DFT results

Q: What does HSE give for cubic intermetallic HfSn [P2$_{1}$3, no. 198] (r2SCAN lattice parameters and atomic positions) (remark: the lattice has imaginary phonons at 295 K in one or more functionals)?
A: The ρ₀λ figure of merit in the constant-mean-free-path approximation is 15.8 ×10⁻¹⁶ Ω m².

Task: estimate the HSE06-D3(BJ)//r2SCAN+rVV10 result for the reaction Si2H5* → SiH(SiH3)* + H* (decomposition of an adsorbed fragment; the group's H moves to a surface Ge atom that is two bonds from its site, and its Si atom bonds to a surface Ge atom that is two bonds from its site) at the two atoms of one dimer (Ge-Si2H5 and Ge-H) on otherwise clean Si(001)-2×1, with its top layer of Ge (2.36 nm² cell) (remark: not checked against measurements; a state with two lone dangling bonds may have a lower, spin-polarized form).
Answer: reaction energy ΔE 0.17 eV

Q: What does PBEsol on rescaled r2SCAN geometries give for a freestanding 4.04 nm thick membrane with (110) surface orientation, made of cubic wolfram [Im$\bar{3}$m, no. 229] (18 monolayers)?
A: The Fermi-level DOS per atom is 0.510 states/(eV atom).

Q: What does HSE06 ΔSCF on r2SCAN geometries give for a Ga atom (neighbours O at 1.83, 1.86 and 1.87 Å; H at 1.60 Å; nearest metal In at 3.25 Å; 1.6 Å from the defect) at an O vacancy holding one H (charge -1; as H on metal; the missing O was bonded to 2 In, 1 Ga and 1 Zn; nearest metals Zn at 1.8 Å, In at 1.8 Å, Ga at 1.9 Å, In at 2.7 Å and Ga at 3.3 Å) in non-crystalline InGaZnO$_{4}$ formed by cooling at 270 kelvin per picosecond (remark: not checked against measurements; a learned potential made the glass; it may ionize in a larger cell; metals trap two of the electrons, and in HSE06 such forms are almost never as stable as charge +1; includes a lasting rearrangement of the glass; without the cell's charged background, about 0.2 eV higher per unit of positive charge)?
A: The XPS chemical shift ΔE$_{b}$ of the Ga 2p level relative to its mean in the defect-free film is 0.03 eV.

Q: What does r2SCAN+rVV10 give for a rutile-based superlattice of TiO$_{2}$ and SnO$_{2}$ layered parallel to the (001) plane (5 and 1 cation planes in turn, stress-free, space group Cmcm) (remark: not checked against measurements; the rutile cell can't hold a distortion that may lower it)?
A: The effective CN of Sn atoms is 6, the maximum Sn displacement from the ideal position is 0.00 angstrom and the maximum O displacement from the ideal position is 0.09 angstrom.

Task: estimate the r2SCAN+rVV10 result for the reaction O-[C5H13O2Si]* + MoO2Cl2 → O-MoO2Cl* + [C5H13O2Si]Cl at a full inhibitor layer of trimethoxy(propyl)silane (bound by Si(nPr)(OMe)3 + H* → SiC5H13O2* + CH4O; 1.6 per nm²), less one molecule per cell, on amorphous Ta$_{2}$O$_{5}$ with 4.7 OH/nm² (1.27 nm² surface unit cell) (remark: an unconfirmed saddle; one patch of a glass that a learned potential made; the slab has a lower form).
Answer: d(Si–Cl) of the reacting pair at the TS 2.07 angstrom, d(Mo–O) of the reacting pair at the TS 1.83 angstrom, d(Si–O) of the reacting pair at the TS 2.07 angstrom and d(Mo–Cl) of the reacting pair at the TS 3.76 angstrom

Q: What does HSE06 on r2SCAN+rVV10 geometries give for a bilayer of PtSSe (S-Pt-Se from the bottom) on H-MoTe2 in AbA CaB stacking (bottom-up stacking notation, uppercase anions, strained into a commensurate 1×1 cell) (remark: not checked against measurements)?
A: The calculated band gap E$_{g}$ is 0.75 eV.

Q: What does RPBE give for Au on Ti's site in rock-salt TiN [Fm-3m] (remark: not checked against measurements)?
A: The defect relaxation volume is 8.4 Å^3, the min. slope of formation energy vs. (001) in-plane biaxial tensile strain across orientational variants of the defect is -215 meV/%, the upper bound over defect orientations of the formation energy change per unit tensile biaxial strain in the (001) plane is -208 meV/%, the dE_f/dε for uniaxial stress ∥ [100] (ε > 0 in tension, min. over orientations) is -90 meV/% and the strain derivative of the defect formation energy for uniaxial stress along [100] (tensile strain positive), maximum over defect orientations is -85 meV/%.

Q: What does DD-r2SCAN give for Al on Y's site in cubic Y2O3 [Ia-3] (in its lowest form at each charge) (remark: not checked against measurements)?
A: The ε(+1/0) − E$_{v}$ is 1.62 eV, the pressure coefficient of the (+1/0) charge transition level with respect to the valence band edge is -10 meV/GPa and the linear pressure coefficient of E$_{CBM}$ − ε(+1/0) is 39 meV/GPa.

Q: What does r2SCAN+rVV10 give for the etch step (*N)2(*NH)SiH + HF(g) → (*N)2SiHF···*NH2 (HF adding across the Si-N back bond (to *NH)) on β-phase Si$_{3}$N$_{4}$ (0001) surface functionalized with NH$_{2}$ at 6.0 groups/nm² and NH at 6.0 groups/nm² (1.50 nm² supercell)?
A: The outward dipole moment of the cell with the products adsorbed, relative to the unreacted surface is -0.17 e Å.

Task: estimate the LDA result for a 5-layer stack of BN in Ab Ca Ab Ca Ac stacking (registry given bottom first, anions in caps) (remark: not checked against measurements).
Answer: avg. ESP at layer 2 atoms minus avg. ESP at layer 1 atoms (bottom-up numbering) -126.5 mV, avg. ESP at layer 3 atoms minus avg. ESP at layer 2 atoms (bottom-up numbering) 136.7 mV, avg. ESP at layer 4 atoms minus avg. ESP at layer 3 atoms (bottom-up numbering) -139.5 mV and avg. ESP at layer 5 atoms minus avg. ESP at layer 4 atoms (bottom-up numbering) -19.6 mV

Q: What does r2SCAN+rVV10 give for the etch step (*Si)3SiH + Cl2(g) → (*Si)3SiCl + HCl(g) (Cl2 replacing H) on Si(111) with every top Si atom bearing a single H (surface unit cell of 1.15 nm²)?
A: The ΔE$_{ZPE}$ for the barrier measured from the adsorbed state is -0.05 eV, the ΔZPE of the transition state relative to the separated reactants is -0.04 eV, the ΔZPE_ads (before reaction) is 0.01 eV and the zero-point energy correction to the reaction energy, from separated reactants to separated products is -0.02 eV.

Q: What does PBE0-D3(BJ) give for the gas-phase reaction TaO(OiPr)3 → TaO(OiPr)2 + OiPr?
A: The Ta-O internuclear distance to the outgoing ligand in the undissociated reactant is 1.889 angstrom, the sum of Wiberg-Mayer bond orders to the leaving ligand is 0.95, the inverse compliance constant of the breaking bond is 407 N/m, the Bader charge of the leaving ligand in the reactant is -0.60 e and the unrelaxed electronic dissociation energy is 506 kJ mol⁻¹.

Task: estimate the r²SCAN result for InGaZnO4 (R3m) with Nb on 6.25% of the Ga sites (7.7×10²⁰ cm⁻³) (crystal with Ga and Zn in separate layers, periodic array of neutral dopants, at the undoped r2SCAN lattice, site symmetry m, no spin-orbit coupling) (remark: not checked against measurements; another form is close in energy, and other methods may prefer it).
Answer: CBM weight on Nb 0.5 % and minority-spin CBM minus majority-spin CBM 0.008 eV

Q: What does r2SCAN+rVV10 give for the band of the Si-O stretch of OH bonded to Si (mixed with the motion of the slab's own bonds; bend of OH bonded to Si; the lower in wavenumber of 2 such; one mode per cell) at the reacting site after the step O-H* + SiH3(NiPr2) → O-SiH3* + HNiPr2 on amorphous SiO$_{2}$ with 4.1 OH/nm² (1.5 nm² supercell) (remark: such values missed their lab check in r2SCAN+rVV10; one small patch, and a learned potential made the glass; the product may have lower forms)?
A: The harmonic vibrational wavenumber ν̃ is 933 1/cm and the harmonic frequency ω of the deuterated analog (D for H) is 911 1/cm.

Q: What does HSE give for the oxygen vacancy after addition of 2 H in the near-interface region of Al$_{2}$O$_{3}$ (amorphous) on In$_{2}$O$_{3}$(001) (bixbyite) (at a depth of 7.3 Å from interface 1 in bixbyite In$_{2}$O$_{3}$) (remark: one site in one model; the passivant doesn't stay bonded at the defect; an unsure charge correction; not checked against measurements)?
A: The reaction energy ΔE for passivation with a reservoir of H$_{2}$ molecules and the Fermi level in the middle of the bixbyite In$_{2}$O$_{3}$ band gap (exothermic if ΔE < 0) is -2.44 eV.